DFT results

r²SCAN with the gap of HSE06, with independent particles run on GdK2S4Sc (P2/m) finished: optical constant k of the film at 193 nm = 1.13, Re(ñ) of the film at 193 nm = 2.17
phonons alone in r²SCAN, at 300 K run on SmLu2Bi3 (P-3m1) finished: mean free path of conduction electrons at 300 K with the r2SCAN meta-GGA = 29.8 nm